First-principles data

Calculations on the etch step (*O)2SiF2 + HF(g) + NH3(g) → (*O)SiF3 + *OH + NH3(g) (HF breaking the Si-O back bond, with NH3 as the proton's relay) on amorphous SiO<sub>2</sub> slab with an areal density of 4.1 OH per nm² (at a site where one Si atom starts bonded to F at 1.58, F at 1.58, O at 1.59, O at 1.61 Å, 1.45 nm² cell) with HSE06-D3(BJ)//r2SCAN+rVV10 (remark: r2SCAN+rVV10 missed its lab check on barriers; a barrierless path may exist; a higher saddle may lie on the way; one patch of a glass that a learned potential made; one site of one small amorphous model; the product is barely a minimum; the reference surface relaxed to a lower form; the saddle covers only a later part of the step; the saddle covers only part of the step; the surface is metastable, as it has a lower form) yield a reverse activation barrier relative to the adsorbed products of 0.04 eV. With hybrid DFT (HSE06), we obtain for O interstitial defect in amorphous InGaZnO<sub>4</sub>, cooling rate = 270 K/ps (at a site where it rests at charge 0 as a peroxide ion, with O bonded to In at 2.15 Å, In at 2.21 Å, Zn at 2.36 Å, and O bonded to Zn at 1.99 Å, Zn at 2.12 Å) (remark: a learned potential made the glass; not checked against measurements, and a related check on crystals missed; the RPA puts such levels lower in energy; one site in one model) a trap depth E<sub>c</sub> − E<sub>t</sub> (0/2-) of 0.89 eV. With DFT (r2SCAN), we obtain for tetragonal CuAl<sub>2</sub> (copper dialuminide) (I4/mcm) (C16 structure, in tension along [001], other stresses relaxed) a smallest Christoffel matrix eigenvalue ρv² over all directions at 5.6% tensile strain of 8.5 GPa. With PBEsol on HSE06 geometries, we obtain for the germanium–carbon complex (Ge<sub>Al</sub>–C<sub>Al</sub>) in alpha-aluminum(III) oxide (charge -1, spin 1/2, about C3 symmetry, nucleus: O with 4 Al at 1.89 to 2.00 Å, 2.67 Å from the atom with the most spin, mean of 3 alike) (remark: this charge is never the stable one) a ¹⁷O hyperfine coupling (A<sub>xx</sub> + A<sub>yy</sub> + A<sub>zz</sub>)/3 of -34.4 MHz, an anisotropic part b of the ¹⁷O hyperfine interaction (A∥ = a<sub>iso</sub> + 2b) of -6.28 MHz, a ¹⁷O quadrupolar coupling constant C<sub>Q</sub> of 1.92 MHz and a spin density integrated over the atom's Voronoi cell of 0.051 electrons. Calculations on an In atom (neighbours O at 2.09, 2.10, 2.11, 2.17 and 2.48 Å; H at 1.87 Å; nearest metal Zn at 3.21 Å; 1.87 Å from the defect) at an O vacancy holding two H (charge 0; as two H on metals; the missing O was bonded to 3 In and 1 Zn; nearest metals In at 2.0 Å, In at 2.1 Å, In at 2.4 Å, Zn at 2.7 Å and In at 3.3 Å) in amorphous In-Zn oxide (In:Zn = 2:1) with r2SCAN ΔSCF (remark: not checked against measurements; a learned potential made the glass) yield an In 3d binding energy relative to the average for indium in the defect-free film of -0.55 eV. Calculations on the reaction SiH2Cl2* → SiHCl2* + H* on Si-terminated IrSi(011) (axes b < a < c) precovered with 2.5 CH2CHCH2 per nm² (1.57 nm² cell) with rev-vdW-DF2 yield a Si-H separation at the saddle point for the dissociating bond of 1.69 Å, a magnitude of the TS imaginary frequency with the slab atoms held fixed of 197 cm-1, a transition-state net Bader charge of the adsorbate of -0.12 e and a zero-point energy correction to the forward activation energy of -0.10 eV. Calculations on the surface reaction AlH(CH<sub>3</sub>)<sub>2</sub>(ads) → Al(CH<sub>3</sub>)<sub>2</sub>(ads) + H(ads) on Al/Rh-terminated RhAl(110) initially covered with CH<sub>3</sub> at 7.9 per nm² (1.01 nm² cell) with harmonic transition-state theory on rev-vdW-DF2 (remark: this method missed its lab check on clean surfaces' barriers; the surface itself rearranges; the layer rearranges into a higher form than its reference, and a lower one may exist; any barrier to entering the layer is left out) yield a log10 of the reactive sticking coefficient at 300 °C, neglecting site blocking by the layer of -4.8. With PBEsol on HSE06 geometries, we obtain for the vacancy–zirconium complex (V<sub>O</sub>–Zr<sub>Hf</sub>) in monoclinic hafnium(IV) oxide (P2<sub>1</sub>/c) (charge -1, spin 1/2, on the O site with 4 Hf at a mean 2.20 Å, about C1 symmetry) a N↑ − N↓ summed over all Hf atoms of 0.37 electrons, a N↑ − N↓ summed over all O atoms of 0.29 electrons and a N↑ − N↓ summed over all Zr atoms of 0.34 electrons. Calculations on one H2O molecule in non-crystalline La<sub>2</sub>Si<sub>2</sub>O<sub>7</sub> (at one cell's bottleneck, in a ring of 2 La, 4 Si and 6 O atoms, centred 1.7 Å from the nearest atom of the undisturbed glass, closest contact H to O 1.52 Å, at the transition state) with r2SCAN+rVV10 (remark: a learned potential made the glass; for the intact gas, which may also react with the glass; a lower path may be missing) yield a molecular Bader charge of -0.05 e, a greatest distance between bonded atoms of the molecule of 1.005 Å, a max. atomic displ. (host atoms) of 0.96 Å and a deformation energy of the glass of 1.31 eV. With r2SCAN+rVV10, we obtain for a single Pd adatom at a densely packed step edge of Ir(100) a step-foot site energy referenced to the terrace of -0.272 eV. Calculations on an O atom (bonded to 4 In; 3.19 Å from the defect) at interstitial H (charge +1; as a hydroxyl; nearest metals In at 2.3 Å, Ga at 2.4 Å, Ga at 2.7 Å, In at 3.0 Å and In at 3.2 Å) in non-crystalline In-Ga oxide of metal composition In:Ga = 2:1 with LAK on r2SCAN geometries (remark: such values missed their lab check; a learned potential made the glass) yield a C_Q(¹⁷O) of -2.64 MHz. Calculations on the reaction O-H* + SiH3(NiPr2) → O-SiH3* + HNiPr2 (first ligand exchange) on hydroxyl-terminated hexagonal La<sub>2</sub>O<sub>3</sub>(0001) with a surface OH density of 10.0 nm⁻² (1.20 nm² cell) with transition-state theory on r2SCAN+rVV10 (remark: this method missed its lab check on barriers; a higher saddle may lie on the way) yield a log10 of the rate constant in s⁻¹ from the adsorbed state at 100 °C of 11.2, a log10 of the rate constant in s⁻¹ from the adsorbed state at 200 °C of 11.5, a log10 of the rate constant in s⁻¹ from the adsorbed state at 300 °C of 11.8 and a log10 of the rate constant in s⁻¹ from the adsorbed state at 400 °C of 11.9. With ωB97M-V//r2SCAN+rVV10, we obtain for the reaction In* + NMe3(g) → In(NMe3)* at a top In atom (originally bonded to 3 O and 3 F) on surface-fluorinated bixbyite In<sub>2</sub>O<sub>3</sub>(111) (F coverage: 3.4 atoms/nm²) (1.78 nm² cell) (remark: not checked against measurements; a state may be metastable) a reaction energy of the ligand's uptake of -0.85 eV. Calculations on V_O with 2 added F near the a-HfO<sub>2</sub>/a-In<sub>3</sub>GaZn<sub>2</sub>O<sub>8</sub> interface (0.0 Å into the amorphous HfO2 from interface 2) with hybrid DFT (HSE06) (remark: one site in one model; includes a wider rearrangement of the stack; a lower structure may be missing; not checked against measurements) yield an interstitial-F binding energy (positive if bound) relative to 2 separate F_i 5.7 Å into amorphous HfO<sub>2</sub>, Fermi energy at the a-In<sub>3</sub>GaZn<sub>2</sub>O<sub>8</sub> VBM of 2.49 eV and an E<sub>bind</sub> (>0 if bound) with respect to 2 separate F_i at 5.7 Å inside a-HfO<sub>2</sub>, E<sub>F</sub> at the a-In<sub>3</sub>GaZn<sub>2</sub>O<sub>8</sub> mid-gap of 1.21 eV. Calculations on substoichiometric antipolar Pbca ZrO<sub>2</sub> missing 3.12% of its oxygen atoms, with the vacancies uncompensated (clamped to the polar phase's (001) plane at +2% biaxial strain, in its own lowest orientation, Zr32O62 cell) with DFT (r2SCAN) (remark: not checked against measurements) yield a ΔE vs. polar Pca21 film of -12.4 meV per formula unit. Calculations on Ar segregant at the Σ3 (111)[1-10] STGB in bcc Mo (one solute atom per 0.69 nm²) with DFT (PBEsol) (remark: only its sign in r2SCAN was checked against measurements) yield a Rice-Wang embrittlement energy per solute atom, signed negative for embrittlers and positive for cohesion enhancers, solute at its lowest-energy site on either fracture surface of -6.27 eV. Calculations on an O atom (neighbours Ga at 1.86 Å (which has 4 O), Ga at 1.96 Å (4 O), Zn at 2.06 Å (5 O), Ga at 2.13 Å (6 O); 2.61 Å from the defect) at an O vacancy holding one H (charge +1; as H on metal; the missing O was bonded to 3 Ga; nearest metals Ga at 1.8 Å, Ga at 2.1 Å, Ga at 2.9 Å, Ga at 3.1 Å and Ga at 3.7 Å) in amorphous Ga-Zn oxide (Ga:Zn = 5:1) with HSE06 on r2SCAN geometries (remark: such values missed their lab check; a learned potential made the glass; includes a lasting rearrangement of the glass) yield a C_Q(¹⁷O) of 3.00 MHz and a quadrupole asymmetry parameter η of 0.49. With r2SCAN+rVV10//rev-vdW-DF2, we obtain for CF<sub>3</sub>CHO(ads) on Rh(100) (remark: the same calculation in rev-vdW-DF2 missed its lab check on binding energies) a Gibbs adsorption energy within the harmonic approximation at 200 °C and 10 Pa of -0.57 eV, a Gibbs adsorption energy within the harmonic approximation at 300 °C and 10 Pa of -0.28 eV and a Gibbs adsorption energy within the harmonic approximation at 400 °C and 10 Pa of 0.00 eV. Calculations on platinum at the zinc position in orthorhombic ordered Mg<sub>0.5</sub>Zn<sub>0.5</sub>O (Pmc2<sub>1</sub>) (an ordered alloy) with DD-RSH-CAM yield a ZPL position for hole capture by a center of charge 0 of 3.52 eV, a Franck–Condon shift for hole capture at charge 0 of 1.64 eV, an average phonon energy ⟨ħω⟩ for hole trapping at a defect of charge 0 of 44 meV, a lower bound to the Huang-Rhys S factor for hole capture at a centre in charge state 0 of 37.2, a classical hole capture barrier (q = 0) of 0.54 eV and an emission peak energy for radiative hole capture in charge state 0 of 1.88 eV. With DFT (r2SCAN), we obtain for the fluorine–beryllium complex (F<sub>C</sub>–Be<sub>Si</sub>) in 4H-carborundum (P6<sub>3</sub>mc) (in its lowest form at each charge) (remark: not checked against measurements) a minimum principal component of the elastic dipole tensor, charge state -1, Fermi level at the valence band maximum (positive for expansion) of -11.9 eV, an elastic dipole P<sub>mid</sub> (intermediate eigenvalue, positive for outward expansion of the crystal), charge -1, E<sub>F</sub> = VBM of 5.2 eV and a P<sub>max</sub>(q = -1, E<sub>F</sub> = E<sub>VBM</sub>), largest eigenvalue of the elastic dipole tensor (positive = expansion) of 16.7 eV. With hybrid DFT (HSE06), we obtain for the nitrogen–iron complex (N<sub>i</sub>–Fe<sub>Ga</sub>) in GaN (gallium mononitride) (charge +2, spin 2, about C1 symmetry, nucleus: Ga with 4 N at 1.93 to 1.96 Å, 3.18 Å from the atom with the most spin) (remark: may be spin-contaminated; the isotropic part lacks core polarization) an isotropic hf interaction constant a of ⁶⁹Ga of 7.63 MHz and a ⁶⁹Ga anisotropic hyperfine parameter b (A∥ = a + 2b) of 1.27 MHz. Calculations on interstitial W in a-C:H (36 at.% H) (charge 0, mean over cells) with DD-PBE0 on r2SCAN geometries (remark: not checked against measurements; the glass is a bond-switching model; an electronic state is unsure; a lower path may be missing; the glass settles at the lowest site, which raises the barrier) yield an E<sub>m</sub> for migration 10 Å away from the lowest-energy site of 4.82 eV. Calculations on an antimony monovacancy in GaSb (gallium(III) antimonide) (net spin 0 μB at charge +1 and 1 μB at charge 0) with HISS (remark: one charge is never the lowest (negative U); such values missed their lab check) yield a vertical emission energy for radiative electron capture at charge state +1 of 0.15 eV, a vertical defect-to-conduction-band transition energy, initial charge 0 of 0.85 eV, a vertical emission energy for radiative hole capture at charge state 0 of 0.23 eV and an E<sub>abs</sub> for hole photoemission to the valence band from q = +1 (vertical) of 0.93 eV. Calculations on isolated Sr atom on a suspended pristine 1T-HfS<sub>2</sub> monolayer with rev-vdW-DF2 on r2SCAN+rVV10 geometries (remark: the same calculation in r2SCAN+rVV10 missed its lab check) yield an E<sub>sheet</sub> + E<sub>free</sub> atom − E<sub>sheet</sub>+atom at the most stable site of 3.39 eV. Calculations on the reaction Hf* + 4 F* + 4 Hhfac(g) → Hf vacancy + Hf(hfac)4(g) + 4 HF(g) at a top Hf atom (originally bonded to 6 F; already out on the surface, 6.3 Å from its lattice site) on m-HfO<sub>2</sub>(-111) fluorinated to 18.3 F per nm² (in a rebuilt form of the surface, 1.31 nm² cell) with ωB97M-V//r2SCAN+rVV10 (remark: r2SCAN+rVV10 missed its lab check on which materials etch; the surface has many rebuilt forms, and lower ones may exist; the surface is metastable, as it has a lower form) yield a ΔE<sub>rxn</sub> per atom removed (overall reaction) of 1.62 eV. Calculations on the reaction Pt(CH3)(cod)* → Pt(cod)* + CH3* on Pt(111) (cod: 1,5-cyclooctadiene) with rev-vdW-DF2 (remark: this method missed its lab check) yield a forward activation barrier from the adsorbed reactant of 0.45 eV. With PBEsol on r2SCAN geometries, we obtain for Hf migration by the vacancy mechanism in Nb (Im-3m) (on Nb's site, paired with a vacancy of Nb) (remark: the same calculation in r2SCAN missed its lab check on differences between solutes) a Q with thermal equilibrium vacancies of 3.15 eV and an activation energy for diffusion with a frozen-in vacancy concentration of 0.29 eV. Calculations on a C atom (bonded to 3 H and C; 2.8 Å above the adsorbate-free surface's top heavy atom; one of 2 alike) of intact adsorbed Mo(NtBu)2(NMe2)2 on Ru(0001)-(2×2) with 0.25 ML of O in hcp sites (coverage 0.57 per nm²) with r2SCAN ΔSCF on r2SCAN+rVV10 geometries (remark: its lab check passed, but had no case like this) yield a binding energy of the C 1s photoemission line (zero at the Fermi level, calibrated using one measured line) of 284.47 eV. With binary-encounter-Bethe (BEB) theory on Hartree-Fock orbitals with an ωB97M-V threshold, we obtain for gaseous BMe2(OH2) (name: aquadimethylboron) (remark: this method missed its lab check) a peak value of the total electron ionisation cross-section Q<sub>ion</sub> of 11.1 Å². With DFT (PBEsol), we obtain for a 5-atom Pt cluster on bare rutile TiO2(110) (lowest form found, unreacted with the surface) (remark: the same calculation in r2SCAN+rVV10 missed its lab check; depends on the slab's thickness) a binding energy per atom relative to isolated adatoms (positive = bound) of 1.81 eV, a dissociation energy for loss of one atom as an isolated adatom of 2.42 eV, an excess energy per atom relative to the bulk metal of 1.89 eV and a splitting energy into 3-atom + 2-atom adsorbed clusters of 3.04 eV. Calculations on an O vacancy near the interface of HfO2/SiO2 on Si(001) (model 2) (3.1 Å into the amorphous HfO2 from interface 3, the second interface of SiO2 with HfO2, at a site bonded to 3 Hf) with hybrid DFT (HSE06) (remark: one site in one model) yield a net spin magnetic moment in charge state 0 of 0.00 Bohr magnetons and a d(Hf–Hf), shortest across the vacancy in the 0 charge state of 3.23 Å. With PBEsol on r2SCAN geometries, we obtain for vacancy-assisted hafnium migration in hexagonal MoP (molybdenum monophosphide) (P-6m2) (on Mo's site, paired with a vacancy of Mo) (remark: the same calculation in r2SCAN missed its lab check; a structure wasn't relaxed in its final electronic state; a saddle isn't fully relaxed) an activation energy for diffusion with a frozen-in vacancy concentration of 4.12 eV.